DFT results

LDA run on Ti4TaN4 [I4/m], (310) surface finished: surface energy per unit area = 2.0 J/m^2
r2SCAN run on GaNb₃O₉ [Pmc2₁] finished: ε∞ (r2SCAN) = 5.11